Calculated properties

When the neutral V_N defect (site 3 of 6) in AlIn₂N₃ (#8) (24-atom supercell, referenced to the pure elements) is calculated with DFT-PBE (remark: doubtful: it includes the strain energy of another functional's geometry), the E_form is 3.16 eV.

When the neutral V_O defect (next to 2 Ge, 1 Mg and 1 Si) in Mg₂SiGeO₆ (#8) (30-atom supercell, referenced to the pure elements) is calculated with MACE-MPA-0 (machine-learned potential), the E_form is 4.45 eV.

We ran DFT-PBEsol on a neutral In-on-Ga antisite (site 2 of 2) in In4Ga3As7 (P1) (28-atom cell, from the pure elements) and found that its E_form is 0.22 eV.

When the neutral V_As defect (site 1 of 2) in titanium arsenide (#194) (in the arsenic-rich limit, using a cell of 32 atoms) is calculated with PET-OMAD-S (machine-learned potential), the E_form is 3.48 eV.